We ran DFT-r2SCAN on FeNiCu<sub>2</sub> (space group I-4m2, no. 119) and found that its net spin moment is 0.97 μ_B/atom.
When HfZr3Au4Al4 (space group Imm2) is calculated with DFT-HSE06, the average volume per atom is 18.5 Å³ per atom.
When BaMg2Pb3S6 (space group C2/m) is calculated with DFT-PBEsol, the average volume per atom is 24.0 Å³ per atom.
We ran DFT-r2SCAN on Ti<sub>3</sub>NiPd<sub>2</sub>Ge<sub>3</sub> (space group Amm2, no. 38) and found that its longest Pd bond length in the first coordination shell is 3.034 Å.
We ran DFT-r2SCAN on MgZnSSe (space group Pmm2, no. 25) (-1% biaxial strain in the (001) plane) and found that its longest Zn bond length in the first coordination shell is 2.446 Å and its ε<sub>zz</sub> (z normal to the (001) plane) is 1.216 %.
When Ca<sub>2</sub>RhLiN (space group P4/mmm, no. 123) (on the lattice of Ca2RhAgN) is calculated with r2SCAN+D3(BJ)-ATM, the density of states within about 0.2 eV of the Fermi energy is 0.485 states/eV per atom.
We ran SOGGA on LaRu2Zn3 (space group P6/mmm) and found that its formation energy from the elements is -0.13 eV/atom.
When AgAl2S3I (space group Cm) is calculated with DFT-r2SCAN, the average volume per atom is 24.6 Å³ per atom.
We ran PET-OMat-S (machine-learned potential) on Na<sub>3</sub>GaI<sub>4</sub> (space group I4/mmm, no. 139) and found that its average volume per atom is 35.5 Å³ per atom.
We ran DFT-PBEsol on Zr<sub>2</sub>VMo (space group Fm-3m, no. 225) (remark: not the ground state) and found that its net spin moment is 0.68 μ_B/atom.
We ran DFT-PBEsol on TaNi<sub>2</sub>Si<sub>2</sub> (space group I4/mmm, no. 139) and found that its average volume per atom is 12.6 Å³ per atom.
We ran DFT-r2SCAN on Zr<sub>4</sub>Si<sub>2</sub>CN (space group P-3m1, no. 164) (remark: without LO-TO splitting) and found that its top zone-centre optical mode is 554 cm^-1.
When Mg<sub>2</sub>CdZnSe<sub>4</sub> (space group Pmm2, no. 25) is calculated with DFT-r2SCAN, the average volume per atom is 25.9 Å³ per atom.
When SrZrO<sub>2</sub>Te (space group P4mm, no. 99) is calculated with SevenNet-l3i5 (machine-learned potential), the formation energy from the elements is -2.53 eV/atom.
When zinc germanium dinitride (space group I-42d, no. 122) (+1% biaxial strain in the (001) plane, other dimensions held) is calculated with DFT-PBEsol, the lowest zone-centre optic mode frequency (negative when imaginary) is 164.7 cm^-1.
We ran DFT-r2SCAN on NbAg<sub>4</sub> (space group I4/m, no. 87) (-1% biaxial strain in the (001) plane) and found that its a-axis lattice constant is 6.351 Å, its c-axis lattice parameter is 4.254 Å, its calculated density is 10.15 g cm⁻³, its mean nearest-neighbour distance is 2.831 Å, its min. Nb–1NN distance is 2.839 Å and its longest Nb bond length in the first coordination shell is 2.920 Å.
When SrIn<sub>2</sub>H<sub>2</sub> (space group P-3m1, no. 164) is calculated with DFT-PBEsol, the lowest zone-centre optic mode frequency (negative when imaginary) is 82.63 cm^-1.
We ran CHGNet 0.3.0 (machine-learned potential) on CaCu5-type SrPt<sub>5</sub> (+1.2% biaxial strain in the (10-10) plane) and found that its ΔE vs. the undeformed cell is 2.973 meV atom⁻¹ and its average in-plane normal stress (+ tensile, − compressive) is 2.081 GPa.
We ran DFT-PBEsol on TiZrV<sub>2</sub>Si<sub>2</sub> (space group I4mm, no. 107) and found that its formation energy from the elements is -0.73 eV/atom.
We ran DFT-PBEsol on LuCu<sub>4</sub>Ga (space group Cmmm, no. 65) and found that its bulk modulus B<sub>0</sub> is 129 GPa.
We ran DFT-PBEsol on BaCaAsBr (space group R-3m, no. 166) and found that its lowest zone-centre optic mode frequency (negative when imaginary) is 46.91 cm^-1, its average high-frequency dielectric constant is 5.563, its mean phonon thermal conductivity κ<sub>ph</sub> at a temperature of 300 K is 0.897 W/(m·K), its basal-plane (⊥ c) lattice thermal conductivity at T = 300 K is 0.909 W/(m·K), its lattice thermal conductivity parallel to c (300 K) is 0.873 W/(m·K) and its average κ<sub>L</sub> at 300 K (isotopically pure) is 0.899 W/(m·K).
We ran DFT-r2SCAN on Mg<sub>2</sub>Cd<sub>2</sub>Zn<sub>2</sub>SeS<sub>5</sub> (space group P1, no. 1) and found that its m<sub>e</sub>* is 0.21 m0.
When Au3Cu (space group Pm-3m) (-3% uniaxial strain along [111]) is calculated with PET-OMAD-S (machine-learned potential) (remark: without LO-TO splitting), the top zone-centre optical mode is 173 cm^-1.
When CoCu<sub>7</sub> (space group Fm-3m, no. 225) is calculated with TM (remark: not the ground state), the density of states within about 0.2 eV of the Fermi energy is 0.418 states/eV per atom, the spin polarization near the Fermi level is -30.54 % and the largest single-site spin moment (m<sub>max</sub>) is 1.513 Bohr magnetons.
We ran r2SCAN+rVV10 on FeGeF<sub>6</sub> (space group R-3, no. 148) and found that its net spin moment is 0.50 μ_B/atom.
We ran DFT-PBEsol on Sc2InAlN4 (space group P3m1) (at 12 GPa) (remark: without LO-TO splitting) and found that its top zone-centre optical mode is 766 cm^-1.
When PbCdSnS<sub>3</sub> (space group P3m1, no. 156) is calculated with DFT-HSE06, the average volume per atom is 23.8 Å³ per atom.
We ran B3LYP on InGa<sub>5</sub>P<sub>6</sub> (space group P3m1, no. 156) and found that its calculated minimum direct band gap is 2.169 eV.
We ran DFT-PBEsol on Cd<sub>6</sub>SSe<sub>5</sub> (space group P3m1, no. 156) and found that its calculated energy gap is 0.56 eV.
When LaN<sub>2</sub> (space group I4/mmm, no. 139) is calculated with MACE-MPA-0 (machine-learned potential), the average volume per atom is 14.9 Å³ per atom.
When Mg2Hg3S5 (space group R-3m) is calculated with OFR2, the average volume per atom is 19.4 Å³ per atom.
When Sr<sub>4</sub>MgAg (space group P4/mmm, no. 123) is calculated with r2SCAN+SOC, the formation energy from the elements is -0.09 eV/atom.